Relaxed structures from a DFT study of these cases:
- bis(ethylcyclopentadienyl)ruthenium adsorbed on a full inhibitor layer of (dimethylamino)trimethylsilane (bound by SiMe3(NMe2) + H* → SiC3H9* + C2H7N; 2.7 per nm²) on amorphous MoO3 with 4.1 OH per nm² (a model of molybdenum's native oxide)
- the reaction Ru(EtCp)2 → C14H17Ru* + H* (by C-H scission, and then H2O leaves to the gas; Ru(EtCp)2 = bis(ethylcyclopentadienyl)ruthenium) at a full inhibitor layer of (dimethylamino)trimethylsilane (bound by SiMe3(NMe2) + H* → SiC3H9* + C2H7N; 2.7 per nm²) on amorphous MoO3 with 4.1 OH per nm² (a model of molybdenum's native oxide)
- the reaction O-H* + Ru(EtCp)2 → O-Ru(EtCp)* + EtCpH (Ru(EtCp)2 = bis(ethylcyclopentadienyl)ruthenium) at a full inhibitor layer of (dimethylamino)trimethylsilane (bound by SiMe3(NMe2) + H* → SiC3H9* + C2H7N; 2.7 per nm²) on amorphous MoO3 with 4.1 OH per nm² (a model of molybdenum's native oxide)
- the reaction O-[C3H9Si]* + Ru(EtCp)2 → O-Ru(EtCp)* + [C3H9Si]EtCp (Ru(EtCp)2 = bis(ethylcyclopentadienyl)ruthenium) at a full inhibitor layer of (dimethylamino)trimethylsilane (bound by SiMe3(NMe2) + H* → SiC3H9* + C2H7N; 2.7 per nm²) on amorphous MoO3 with 4.1 OH per nm² (a model of molybdenum's native oxide)
- bis(ethylcyclopentadienyl)ruthenium adsorbed on a full inhibitor layer of (dimethylamino)trimethylsilane (bound by SiMe3(NMe2) + H* → SiC3H9* + C2H7N; 2.7 per nm²), less one molecule per cell, on amorphous MoO3 with 4.1 OH per nm² (a model of molybdenum's native oxide)
- the reaction Ru(EtCp)2 → C14H17Ru* + H* (by C-H scission; Ru(EtCp)2 = bis(ethylcyclopentadienyl)ruthenium) at a full inhibitor layer of (dimethylamino)trimethylsilane (bound by SiMe3(NMe2) + H* → SiC3H9* + C2H7N; 2.7 per nm²), less one molecule per cell, on amorphous MoO3 with 4.1 OH per nm² (a model of molybdenum's native oxide)
- the reaction O-H* + Ru(EtCp)2 → O-Ru(EtCp)* + EtCpH (Ru(EtCp)2 = bis(ethylcyclopentadienyl)ruthenium) at a full inhibitor layer of (dimethylamino)trimethylsilane (bound by SiMe3(NMe2) + H* → SiC3H9* + C2H7N; 2.7 per nm²), less one molecule per cell, on amorphous MoO3 with 4.1 OH per nm² (a model of molybdenum's native oxide)
- the reaction O-[C3H9Si]* + Ru(EtCp)2 → O-Ru(EtCp)* + [C3H9Si]EtCp (Ru(EtCp)2 = bis(ethylcyclopentadienyl)ruthenium) at a full inhibitor layer of (dimethylamino)trimethylsilane (bound by SiMe3(NMe2) + H* → SiC3H9* + C2H7N; 2.7 per nm²), less one molecule per cell, on amorphous MoO3 with 4.1 OH per nm² (a model of molybdenum's native oxide)

They can include metastable forms and reference structures, such as a clean host or a free molecule. Learned potentials proposed many of the starting structures, and made any amorphous part.

A slab (C26H56Mo24O75RuSi4), relaxed in r2SCAN+rVV10 with the first 43 atoms held:
186
Lattice="13 0 0 -6.5 11.2583 0 0 0 35" pbc="T T F"
O -2.151 4.494 6
O -0.95 9.185 7.228
O 8.567 1.091 7.396
Mo -2.117 4.834 7.626
O -1.539 6.527 7.747
O 6.435 5.624 7.984
O 9.152 5.327 8.115
O -0.499 4.087 8.322
O 10.257 3.019 8.429
O 5.813 8.746 8.506
O 2.169 2.164 8.592
O 3.189 4.625 8.637
Mo -1.074 8.255 8.609
O 0.763 7.199 8.722
Mo 8.963 1.84 8.828
O 2.924 8.847 8.979
O 7.749 3.328 9.081
Mo 7.602 5.463 9.164
O -2.623 8.65 9.317
O 4.824 2.537 9.488
Mo 2.947 3.269 9.6
O 0.022 9.267 9.84
O 9.829 0.616 9.915
O -0.38 1.605 9.936
O 7.693 7.056 9.885
Mo 1.635 8.255 9.87
Mo -0.291 3.282 9.985
O -5.095 9.765 10.029
O 7.378 1.193 10.089
Mo 6.277 8.704 10.109
O -2.503 11.09 10.23
Mo 6.331 2.698 10.397
O 1.331 3.843 10.587
O 6.424 4.612 10.554
O -1.199 6.78 10.633
O 5.244 7.024 10.683
O 5.21 9.742 10.908
Mo -3.538 9.984 10.949
O 9.081 5.018 10.977
O -1.529 3.874 11.064
O 2.178 7.141 11.236
O 3.85 4.557 11.278
O 2.118 9.838 11.312
O 3.008 2.067 11.458
Mo 8.975 0.265 11.616
O 9.035 2.471 11.711
Mo 4.921 5.746 11.893
O -2.682 8.61 11.96
O 5.985 2.468 12.059
Mo 9.651 4.048 12.294
Mo -1.497 7.238 12.254
O 7.411 8.233 12.269
O -4.091 10.889 12.363
O 10.299 0.253 12.63
O 0.183 7.681 12.766
O 7.494 0.521 12.866
O 0.737 1.889 12.96
O -2.161 5.78 12.954
Mo 2.661 1.669 13.112
O 6.09 5.101 13.097
O 3.9 6.653 13.085
Mo 1.947 6.929 13.192
O 11.041 3.105 13.516
O 4.519 0.897 13.597
O 8.571 4.431 13.614
O 1.447 5.398 13.668
O 3.07 3.076 13.943
Mo 6.24 1.207 14.008
Mo 7.195 8.405 13.976
Mo -0.612 2.173 14.216
O 5.758 9.399 14.209
O -1.796 8.214 14.356
O 2.102 7.937 14.586
O 6.645 2.87 14.685
O 7.034 6.802 14.719
O -4.426 9.161 14.832
H 2.707 9.262 14.817
O 2.017 0.685 14.895
O 11.757 0.702 14.96
Mo 6.828 4.79 14.961
O 3.22 10.131 14.999
O 6.484 0.22 15.351
O 0.056 3.091 15.458
O 5.366 4.96 15.767
Mo -2.53 8.545 15.865
Mo 4.784 10.092 15.914
H 4.076 2.307 15.963
H 9.571 2.38 15.969
O -2.694 10.418 15.984
O -3.522 7.104 16.179
O 7.998 4.906 16.294
H 8.437 1.087 16.39
O 6.775 10.457 16.421
Mo -4.524 10.958 16.373
O 4.811 8.527 16.526
H 1.984 4.172 16.568
C 9.048 1.897 16.798
H 1.581 9.763 16.886
C 4.414 2.236 17.002
O -2.032 4.777 17.048
H 1.937 8.038 17.009
O -1.142 8.347 17.021
H 4.899 1.268 17.135
H 5.138 3.032 17.141
H 8.382 2.637 17.245
O 4.282 11.025 17.401
O 1.982 1.058 17.582
H -0.661 2.302 17.612
C 2.008 3.993 17.645
Mo 9.578 5.549 17.625
H 7.297 7.202 17.576
C 1.592 8.91 17.568
O -4.116 9.525 17.72
Si 2.888 2.415 18.039
H 0.979 4.012 18.008
Si 10.2 1.197 18.066
H 2.554 4.818 18.113
Si -0.084 8.627 18.292
H 2.322 9.113 18.357
C 11.695 2.198 18.487
H -0.476 11.035 18.482
H 5.77 4.651 18.553
O -2.887 6.827 18.646
C 7.123 7.45 18.629
H 6.526 2.076 18.714
H 6.042 7.568 18.726
H -1.602 3.198 18.798
H -0.161 6.228 18.811
O 8.952 4.462 18.941
H 5.933 10.434 18.892
Si -4.976 9.041 19.056
C -0.73 10.175 19.107
H -1.817 10.135 19.196
H 8.405 0.028 19.302
H -0.739 1.721 19.29
H 7.441 6.61 19.253
H 3.944 6.265 19.445
C -0.026 7.136 19.405
C 6.303 2.728 19.543
C 5.893 4.076 19.463
C 9.268 0.636 19.58
C 6.75 10.298 19.597
H 0.714 0.011 19.78
C 3.046 2.157 19.879
H 0.953 7.085 19.89
H 3.613 1.253 20.112
H 8.909 1.502 20.144
H -0.302 10.328 20.101
H 9.91 0.041 20.236
H -0.8 7.155 20.17
H 2.042 2.046 20.3
H 3.528 2.997 20.379
H -2.942 8.371 20.379
Ru 7.789 3.986 20.486
H -2.768 6.101 20.496
C 3.859 6.223 20.532
C -3.836 8.967 20.541
H 6.325 9.952 20.546
H -0.964 4.213 20.743
C 5.764 4.608 20.804
H 3.131 5.449 20.785
H -3.544 9.985 20.814
C 6.453 2.398 20.938
H 5.912 6.74 20.881
H 3.465 7.184 20.869
C 5.218 5.952 21.18
H 6.758 1.437 21.325
C -1.915 4.273 21.254
C -2.668 5.54 21.436
H -4.381 8.557 21.396
H 10.666 2.193 21.719
C 10.371 3.234 21.74
C 6.065 3.535 21.705
C 9.024 5.109 22.053
H -2.134 6.215 22.12
H 7.75 6.826 22.23
C 9.108 3.724 22.282
H 5.135 6.003 22.268
H 6.029 3.597 22.782
C 8.184 6.052 22.868
H 8.521 3.176 23.009
H 7.345 5.496 23.292
H -3.282 7.411 23.611
C 8.965 6.725 24.001
H 9.472 5.983 24.621
H 8.293 7.302 24.639

A slab (C19H46Mo24O75RuSi4), relaxed in r2SCAN+rVV10 with the first 43 atoms held:
169
Lattice="13 0 0 -6.5 11.2583 0 0 0 35" pbc="T T F"
O -2.151 4.494 6
O -0.95 9.185 7.228
O 8.567 1.091 7.396
Mo -2.117 4.834 7.626
O -1.539 6.527 7.747
O 6.435 5.624 7.984
O 9.152 5.327 8.115
O -0.499 4.087 8.322
O 10.257 3.019 8.429
O 5.813 8.746 8.506
O 2.169 2.164 8.592
O 3.189 4.625 8.637
Mo -1.074 8.255 8.609
O 0.763 7.199 8.722
Mo 8.963 1.84 8.828
O 2.924 8.847 8.979
O 7.749 3.328 9.081
Mo 7.602 5.463 9.164
O -2.623 8.65 9.317
O 4.824 2.537 9.488
Mo 2.947 3.269 9.6
O 0.022 9.267 9.84
O 9.829 0.616 9.915
O -0.38 1.605 9.936
O 7.693 7.056 9.885
Mo 1.635 8.255 9.87
Mo -0.291 3.282 9.985
O -5.095 9.765 10.029
O 7.378 1.193 10.089
Mo 6.277 8.704 10.109
O -2.503 11.09 10.23
Mo 6.331 2.698 10.397
O 1.331 3.843 10.587
O 6.424 4.612 10.554
O -1.199 6.78 10.633
O 5.244 7.024 10.683
O 5.21 9.742 10.908
Mo -3.538 9.984 10.949
O 9.081 5.018 10.977
O -1.529 3.874 11.064
O 2.178 7.141 11.236
O 3.85 4.557 11.278
O 2.118 9.838 11.312
O 3.013 2.053 11.423
Mo 8.994 0.264 11.624
O 9.061 2.455 11.694
Mo 4.912 5.753 11.886
O -2.645 8.639 12.015
O 5.986 2.465 12.058
Mo 9.651 4.039 12.292
Mo -1.503 7.231 12.255
O 7.431 8.263 12.265
O -4.1 10.891 12.352
O 10.311 0.233 12.648
O 0.163 7.691 12.801
O 7.517 0.528 12.874
O -2.183 5.777 12.949
O 0.776 1.902 12.989
Mo 2.698 1.692 13.091
O 6.1 5.094 13.062
O 3.908 6.664 13.085
Mo 1.955 6.973 13.2
O 4.513 0.857 13.547
O 11.069 3.12 13.516
O 8.553 4.381 13.6
O 1.464 5.455 13.726
O 3.151 3.115 13.866
Mo 6.224 1.193 13.986
Mo 7.241 8.406 13.983
Mo -0.566 2.234 14.244
O 5.851 9.446 14.265
O -1.835 8.017 14.582
O 2.143 8.011 14.564
O 6.521 2.861 14.688
O 7.048 6.794 14.686
O 2.127 0.75 14.927
Mo 6.749 4.778 14.921
O -4.371 9.126 14.862
H 2.867 9.298 14.857
O 11.832 0.779 15.037
O 3.376 10.145 15.09
O 6.445 0.215 15.335
O 0.135 3.194 15.438
O 5.302 5.04 15.716
H 9.552 2.253 15.813
Mo 4.936 10.138 16.021
O -2.591 10.364 15.97
Mo -2.589 8.448 16.055
H 8.66 0.791 16.245
H 3.444 3.402 16.205
O 7.936 4.836 16.224
H 0.88 6.303 16.301
Mo -4.353 10.966 16.349
O -3.584 6.984 16.42
H 1.297 9.443 16.413
O -6.096 10.575 16.47
C 9.074 1.723 16.638
O -2.245 4.388 16.57
O 5.001 8.574 16.631
H 8.249 2.329 17.012
H 1.996 3.793 17.116
C 3.064 3.591 17.211
O -1.28 8.299 17.287
H 5.428 1.197 17.385
Mo 9.596 5.237 17.436
C 0.746 6.308 17.384
H -0.625 2.414 17.48
C 1.277 9.37 17.499
O 4.393 11.049 17.502
H 3.562 4.49 17.579
H 0.032 5.521 17.641
O -4.065 9.335 17.568
O 2.415 0.901 17.684
H 6.934 7.175 17.743
H 1.713 6.056 17.827
H 2.302 9.248 17.856
H 0.883 10.317 17.877
Si 10.238 1.268 18.01
Si 0.202 7.955 18.016
Si 3.352 2.159 18.327
C 5.11 1.556 18.367
C -1.216 2.239 18.38
O 8.73 4.081 18.595
H 5.787 2.366 18.659
O -2.484 6.209 18.71
H -1.413 3.209 18.843
C 7.205 7.341 18.789
Si -4.839 8.937 18.987
H 6.064 10.328 18.98
H 5.236 0.734 19.077
H -0.621 1.64 19.076
H 7.754 6.469 19.155
H 8.595 0.054 19.399
H 6.27 7.383 19.354
C 9.291 0.876 19.567
C 6.979 10.262 19.566
H -5.547 11.245 19.578
H 8.711 1.757 19.845
C -0.002 7.942 19.866
C 2.675 2.439 20.04
H 1.619 2.717 19.992
Ru 9.871 4.872 20.047
H -2.764 8.104 20.059
H -0.663 7.133 20.179
H -0.401 8.887 20.24
H 0.98 7.789 20.324
C -3.502 8.871 20.285
H -2.996 9.841 20.32
H 9.947 0.601 20.396
H 3.215 3.255 20.529
H 6.631 4.754 20.497
H 6.7 10.018 20.597
H 2.769 1.551 20.668
H 11.108 2.618 21.319
H -3.925 8.687 21.276
C 10.606 3.546 21.547
C 6.456 4.935 21.559
H -0.703 5.03 21.582
H 8.47 2.937 21.683
C -1.759 4.834 21.685
H 5.516 5.478 21.665
H 7.632 6.739 21.743
C 9.215 3.711 21.774
C -2.78 5.789 21.941
C 8.944 5.102 21.958
H 6.336 3.969 22.054
H -2.647 6.853 22.056
C 7.607 5.731 22.166
H 7.447 5.857 23.244

A slab (C12H38Mo24O75Si4), relaxed in r2SCAN+rVV10 with the first 43 atoms held:
153
Lattice="13 0 0 -6.5 11.2583 0 0 0 27.5" pbc="T T F"
O -2.151 4.494 6
O -0.95 9.185 7.229
O 8.567 1.091 7.396
Mo -2.117 4.834 7.626
O -1.539 6.527 7.747
O 6.435 5.624 7.984
O 9.152 5.327 8.115
O -0.499 4.087 8.322
O 10.257 3.019 8.43
O 5.813 8.746 8.506
O 2.169 2.164 8.592
O 3.189 4.625 8.637
Mo -1.074 8.255 8.609
O 0.763 7.199 8.722
Mo 8.963 1.84 8.828
O 2.924 8.847 8.979
O 7.749 3.328 9.081
Mo 7.602 5.463 9.164
O -2.623 8.65 9.317
O 4.824 2.537 9.488
Mo 2.947 3.269 9.6
O 0.022 9.267 9.84
O 9.829 0.616 9.915
O -0.38 1.605 9.937
O 7.693 7.056 9.885
Mo 1.635 8.255 9.87
Mo -0.291 3.282 9.985
O -5.095 9.765 10.029
O 7.378 1.193 10.089
Mo 6.277 8.704 10.109
O -2.503 11.09 10.23
Mo 6.331 2.698 10.397
O 1.331 3.843 10.587
O 6.424 4.612 10.554
O -1.199 6.78 10.633
O 5.244 7.024 10.683
O 5.21 9.742 10.907
Mo -3.538 9.984 10.949
O 9.081 5.018 10.977
O -1.529 3.874 11.064
O 2.178 7.141 11.236
O 3.85 4.557 11.278
O 2.118 9.838 11.312
O 3.002 2.063 11.442
Mo 8.998 0.263 11.626
O 9.054 2.454 11.703
Mo 4.912 5.754 11.878
O -2.647 8.636 12.018
O 5.982 2.466 12.057
Mo 9.644 4.04 12.301
Mo -1.501 7.23 12.257
O 7.396 8.249 12.284
O -4.106 10.885 12.352
O 10.306 0.228 12.66
O 0.167 7.685 12.808
O 7.511 0.518 12.865
O -2.182 5.777 12.95
O 0.773 1.882 13.029
O 6.112 5.081 13.047
Mo 2.689 1.678 13.107
O 3.926 6.669 13.078
Mo 1.963 6.982 13.195
O 4.515 0.831 13.518
O 11.071 3.117 13.509
O 8.552 4.386 13.611
O 1.498 5.455 13.713
O 3.153 3.082 13.911
Mo 6.215 1.184 13.968
Mo 7.222 8.398 14.004
Mo -0.573 2.247 14.276
O 5.876 9.481 14.301
O -1.809 7.995 14.59
O 2.178 8.017 14.556
O 6.502 2.86 14.67
O 6.97 6.787 14.707
O 2.172 0.71 14.947
Mo 6.663 4.772 14.901
O -4.357 9.077 14.866
H 2.927 9.306 14.9
O 11.838 0.803 15.097
O 3.419 10.149 15.16
O 6.43 0.218 15.324
O 0.144 3.228 15.442
O 5.192 4.991 15.659
H 0.279 6.402 15.777
H 9.406 2.108 15.919
O -2.557 10.308 15.985
Mo -2.607 8.392 16.051
Mo 4.981 10.166 16.095
O 7.822 4.831 16.247
H 1.175 9.599 16.31
H 8.628 0.6 16.394
H 3.118 3.584 16.434
O -2.386 4.216 16.378
O -3.568 6.919 16.394
Mo -4.302 10.945 16.382
O -6.053 10.592 16.511
H 1.743 6.12 16.705
O 5.073 8.594 16.683
C 8.973 1.567 16.762
C 0.672 6.314 16.791
H 8.106 2.118 17.125
H 5.46 1.524 17.203
H 0.196 5.437 17.238
Mo 9.514 5.049 17.345
O -1.325 8.176 17.354
C 1.236 9.363 17.371
C 2.893 3.652 17.501
H -0.789 2.593 17.558
H 1.818 3.805 17.599
O -4.042 9.269 17.564
H 2.288 9.255 17.646
O 4.432 11.06 17.575
O 2.502 0.875 17.705
H 6.998 7.046 17.801
Si 0.294 7.831 17.773
H 3.409 4.534 17.891
H 0.822 10.212 17.919
Si 10.194 1.24 18.127
C 5.184 1.683 18.247
H -2.04 6.819 18.29
Si 3.392 2.135 18.419
C -1.316 2.304 18.467
O 8.904 3.949 18.493
H 5.819 2.48 18.645
O -2.459 6.004 18.617
H 5.415 0.764 18.791
C 7.338 7.198 18.828
H -1.57 3.205 19.026
Si -4.753 8.822 19.011
H 6.125 10.157 19.037
H -0.641 1.699 19.081
H 7.943 6.346 19.149
H 6.445 7.197 19.459
H 8.598 0.017 19.583
C 0.314 7.52 19.606
C 7.053 10.126 19.606
H -5.504 11.124 19.592
C 9.355 0.79 19.724
H -0.287 6.654 19.89
H 1.345 7.325 19.917
H 8.866 1.677 20.133
H -2.674 7.932 20.091
C 2.848 2.164 20.195
H -0.04 8.387 20.167
H 1.78 2.379 20.275
C -3.385 8.735 20.278
H -2.839 9.682 20.312
H 10.08 0.431 20.457
H 6.798 9.895 20.645
H 3.045 1.214 20.696
H 3.386 2.945 20.74
H -3.815 8.566 21.27

A slab (C26H56Mo24O75RuSi4), relaxed in r2SCAN+rVV10 with the first 43 atoms held:
186
Lattice="13 0 0 -6.5 11.2583 0 0 0 35" pbc="T T F"
O -2.151 4.494 6
O -0.95 9.185 7.228
O 8.567 1.091 7.396
Mo -2.117 4.834 7.626
O -1.539 6.527 7.747
O 6.435 5.624 7.984
O 9.152 5.327 8.115
O -0.499 4.087 8.322
O 10.257 3.019 8.429
O 5.813 8.746 8.506
O 2.169 2.164 8.592
O 3.189 4.625 8.637
Mo -1.074 8.255 8.609
O 0.763 7.199 8.722
Mo 8.963 1.84 8.828
O 2.924 8.847 8.979
O 7.749 3.328 9.081
Mo 7.602 5.463 9.164
O -2.623 8.65 9.317
O 4.824 2.537 9.488
Mo 2.947 3.269 9.6
O 0.022 9.267 9.84
O 9.829 0.616 9.915
O -0.38 1.605 9.936
O 7.693 7.056 9.885
Mo 1.635 8.255 9.87
Mo -0.291 3.282 9.985
O -5.095 9.765 10.029
O 7.378 1.193 10.089
Mo 6.277 8.704 10.109
O -2.503 11.09 10.23
Mo 6.331 2.698 10.397
O 1.331 3.843 10.587
O 6.424 4.612 10.554
O -1.199 6.78 10.633
O 5.244 7.024 10.683
O 5.21 9.742 10.908
Mo -3.538 9.984 10.949
O 9.081 5.018 10.977
O -1.529 3.874 11.064
O 2.178 7.141 11.236
O 3.85 4.557 11.278
O 2.118 9.838 11.312
O 3.017 2.066 11.44
Mo 8.984 0.264 11.626
O 9.051 2.469 11.693
Mo 4.914 5.75 11.885
O 5.983 2.458 12.055
O -2.58 8.691 12.061
Mo -1.485 7.248 12.245
Mo 9.649 4.042 12.295
O 7.595 8.237 12.3
O -4.102 10.881 12.353
O 10.318 0.245 12.629
O 0.168 7.686 12.83
O 7.54 0.547 12.886
O 0.77 1.828 12.992
O -2.21 5.843 12.989
Mo 2.728 1.693 13.111
O 6.105 5.113 13.063
O 3.888 6.635 13.092
Mo 1.935 6.874 13.189
O 11.075 3.125 13.484
O 4.497 0.882 13.56
O 8.574 4.387 13.626
O 1.413 5.327 13.575
O 3.094 3.134 13.899
Mo 6.236 1.208 14.005
Mo 7.368 8.416 14.006
Mo -0.607 2.155 14.189
O 5.997 9.505 14.236
O 2.114 7.787 14.643
O 6.537 2.84 14.691
O 7.136 6.808 14.732
Mo 6.741 4.839 14.91
O -1.639 8.191 14.902
H 2.857 9.02 14.874
O 11.707 0.71 14.952
O 2.156 0.766 14.956
O -4.242 9.062 14.968
O 3.394 9.885 15.021
O 6.435 0.19 15.336
O 0.079 3.059 15.431
O 5.327 5.051 15.759
Mo 4.945 10.091 15.92
H 9.285 2.15 16.062
Mo -2.619 8.666 16.189
H 2.178 4.178 16.289
O 7.992 4.837 16.333
O -2.607 10.565 16.252
O -2.284 4.522 16.378
H 1.166 9.447 16.403
O -6.133 10.795 16.494
Mo -4.407 11.196 16.503
O 5.246 8.574 16.587
H 8.31 0.806 16.656
O -3.437 7.055 16.683
H 4.861 2.562 16.796
C 8.885 1.682 16.967
H 1.484 7.87 17.122
Mo 9.524 5.28 17.26
C 1.324 8.926 17.349
H -0.582 1.899 17.365
H 8.195 2.382 17.44
C 2.01 4.195 17.367
O 4.296 10.953 17.388
H 0.933 4.224 17.536
H 5.995 0.22 17.715
O 2.249 1.285 17.713
O -4.251 9.539 17.689
C 4.674 2.822 17.842
H 2.455 5.119 17.755
O -1.472 8.461 17.754
H 2.241 9.317 17.798
H 5.057 3.835 17.987
Si 10.234 1.104 18.1
C -1.224 2.147 18.211
Si 2.862 2.795 18.218
H -1.402 3.217 18.16
H 7.26 7.081 18.327
Si -0.134 9.186 18.45
H 5.244 2.139 18.469
H -1.836 7.048 18.512
C -0.487 10.991 18.691
O -2.102 6.113 18.753
O 8.991 4.312 18.859
H 5.597 9.638 18.967
H -0.676 1.921 19.128
Si -4.947 9.229 19.157
H 6.472 11.149 19.229
H -1.455 11.155 19.169
H 6.784 0.211 19.3
C 7.688 7.4 19.284
H 8.536 6.765 19.541
C 6.439 10.091 19.487
H 2.541 10.839 19.602
C 9.582 0.519 19.747
H -2.333 6.04 19.702
H 6.644 4.604 19.98
H 0.205 7.245 19.983
H 6.923 7.221 20.045
C 2.538 2.818 20.056
C 9.25 3.962 20.12
C 0.144 8.332 20.093
H 8.902 1.235 20.209
H -1.524 3.679 20.247
H 1.49 2.602 20.277
H -2.726 9.675 20.254
H -3.812 11.054 20.256
H 10.399 0.329 20.445
H 6.338 2.948 20.45
C -3.763 9.97 20.404
H 2.762 3.811 20.454
H 1.1 8.668 20.507
H 3.157 2.096 20.592
H 6.25 10.016 20.564
C 10.51 3.597 20.713
C 6.752 3.899 20.809
H -0.624 8.564 20.834
H -2.697 7.783 21.02
C 8.208 3.71 21.076
H -4.039 9.767 21.441
H 4.9 4.489 21.766
C -2.881 7.217 21.915
C 10.234 3.024 21.993
C 5.956 4.376 22.017
Ru 9.652 5.09 22.031
C 8.824 3.101 22.216
H 7.911 7.45 22.208
H 6.336 5.338 22.367
H -0.837 6.512 22.509
C 8.853 7.059 22.557
H 10.965 2.602 22.666
C -1.896 6.56 22.717
H 6.024 3.67 22.847
H 8.305 2.748 23.094
C 9.06 6.305 23.75
C -2.546 5.99 23.857
H 8.29 6.01 24.446
H -0.937 4.835 24.6
H 9.992 3.44 24.932
C -1.863 5.275 24.98
C 10.29 4.202 25.653
H -1.561 6.018 25.728
H 9.382 4.624 26.086
H 10.845 3.718 26.458

A slab (C26H56Mo24O75RuSi4), relaxed in r2SCAN+rVV10 with the first 43 atoms held:
186
Lattice="13 0 0 -6.5 11.2583 0 0 0 35" pbc="T T F"
O -2.151 4.494 6
O -0.95 9.185 7.228
O 8.567 1.091 7.396
Mo -2.117 4.834 7.626
O -1.539 6.527 7.747
O 6.435 5.624 7.984
O 9.152 5.327 8.115
O -0.499 4.087 8.322
O 10.257 3.019 8.429
O 5.813 8.746 8.506
O 2.169 2.164 8.592
O 3.189 4.625 8.637
Mo -1.074 8.255 8.609
O 0.763 7.199 8.722
Mo 8.963 1.84 8.828
O 2.924 8.847 8.979
O 7.749 3.328 9.081
Mo 7.602 5.463 9.164
O -2.623 8.65 9.317
O 4.824 2.537 9.488
Mo 2.947 3.269 9.6
O 0.022 9.267 9.84
O 9.829 0.616 9.915
O -0.38 1.605 9.936
O 7.693 7.056 9.885
Mo 1.635 8.255 9.87
Mo -0.291 3.282 9.985
O -5.095 9.765 10.029
O 7.378 1.193 10.089
Mo 6.277 8.704 10.109
O -2.503 11.09 10.23
Mo 6.331 2.698 10.397
O 1.331 3.843 10.587
O 6.424 4.612 10.554
O -1.199 6.78 10.633
O 5.244 7.024 10.683
O 5.21 9.742 10.908
Mo -3.538 9.984 10.949
O 9.081 5.018 10.977
O -1.529 3.874 11.064
O 2.178 7.141 11.236
O 3.85 4.557 11.278
O 2.118 9.838 11.312
O 3.018 2.07 11.447
Mo 8.978 0.265 11.625
O 9.049 2.471 11.695
Mo 4.914 5.751 11.885
O 5.979 2.454 12.053
O -2.578 8.695 12.06
Mo -1.484 7.251 12.245
Mo 9.654 4.042 12.294
O 7.607 8.238 12.287
O -4.104 10.881 12.354
O 10.317 0.249 12.621
O 0.168 7.69 12.827
O 7.534 0.543 12.894
O 0.766 1.821 12.987
O -2.208 5.845 12.989
Mo 2.72 1.688 13.113
O 6.116 5.117 13.051
O 3.888 6.634 13.093
Mo 1.935 6.875 13.188
O 11.079 3.126 13.487
O 4.489 0.882 13.567
O 8.581 4.394 13.625
O 1.408 5.331 13.584
O 3.079 3.127 13.908
Mo 6.229 1.209 14.009
Mo 7.372 8.412 13.992
Mo -0.602 2.154 14.193
O 5.963 9.453 14.209
O 2.107 7.797 14.636
O 6.543 2.848 14.676
O 7.174 6.803 14.717
H 2.819 9.061 14.835
O 11.713 0.704 14.942
Mo 6.758 4.836 14.895
O -1.641 8.196 14.898
O 2.129 0.746 14.965
O -4.252 9.082 14.968
O 3.351 9.93 14.966
O 6.419 0.199 15.348
O 0.098 3.051 15.435
O 5.35 5.082 15.745
H 9.377 2.167 15.926
Mo 4.902 10.054 15.888
H 4.265 2.883 16.174
Mo -2.622 8.641 16.197
O -2.274 4.482 16.341
O 8 4.812 16.321
O -2.629 10.543 16.279
H 8.4 0.787 16.424
H 1.097 9.501 16.388
O 6.824 10.677 16.447
O 5.113 8.516 16.535
Mo -4.457 11.111 16.474
O -3.417 7.012 16.656
C 8.927 1.672 16.79
H 1.699 4.152 16.761
H 4.94 1.559 17.14
H 1.442 7.904 17.052
H 8.185 2.344 17.225
C 4.499 2.554 17.189
Mo 9.544 5.237 17.236
H -0.624 1.954 17.345
C 1.284 8.952 17.313
O 4.281 10.927 17.363
H 5.246 3.245 17.588
O 2.107 1.152 17.747
H 2.212 9.333 17.747
O -4.282 9.451 17.663
C 1.911 4.061 17.827
O -1.485 8.435 17.767
Si 10.192 1.097 18.017
H 6.47 0.342 18.121
H 2.478 4.946 18.135
C 11.735 2.123 18.211
Si 2.945 2.57 18.188
H -1.445 3.194 18.258
H 7.241 6.99 18.29
H 0.959 4.057 18.361
H -1.856 7.006 18.53
Si -0.143 9.153 18.464
O -2.121 6.067 18.75
O 9.044 4.199 18.802
C -0.516 10.944 18.845
H -1.59 11.127 18.79
H 5.571 9.531 18.933
H -0.712 1.818 19.103
Si -4.972 9.138 19.131
H 6.435 11.049 19.187
C 7.664 7.309 19.25
H 2.359 10.87 19.427
H 8.511 6.674 19.514
C 6.408 9.993 19.454
C 9.415 0.532 19.616
H 6.655 4.729 19.716
H -2.361 5.97 19.695
H -0.172 11.22 19.845
H 0.257 7.141 19.89
H 8.721 1.262 20.032
C 3.217 2.396 20.024
H 6.897 7.13 20.008
C 9.174 3.89 20.092
C 0.188 8.22 20.054
H -2.744 9.595 20.206
H -3.848 10.956 20.246
H 3.936 1.613 20.271
H 6.152 3.146 20.267
H 10.177 0.316 20.368
H 3.595 3.338 20.427
H -1.653 3.394 20.384
C -3.784 9.872 20.377
H 2.277 2.173 20.537
H 1.151 8.55 20.455
H 6.214 9.925 20.531
C 6.637 4.076 20.592
C 10.349 3.426 20.783
H -0.56 8.411 20.826
C 8.047 3.766 20.974
H -2.634 7.692 20.98
H 4.829 4.996 21.365
H -4.04 9.652 21.414
C 5.826 4.717 21.712
C -2.848 7.131 21.872
Ru 9.555 5.036 21.997
C 9.929 2.925 22.053
H 6.329 5.616 22.073
C 8.521 3.143 22.171
H 7.963 7.501 22.174
H -0.849 6.303 22.459
C 8.88 7.05 22.519
H 5.705 4.04 22.56
C -1.902 6.415 22.671
H 10.566 2.456 22.788
H 7.91 2.872 23.02
C 9.046 6.288 23.712
C -2.582 5.889 23.815
H 8.263 6.042 24.413
H -1.086 4.577 24.535
C -1.941 5.13 24.934
H 9.684 3.457 24.973
C 10.119 4.18 25.666
H -1.528 5.851 25.65
H 9.3 4.72 26.142
H 10.65 3.633 26.446
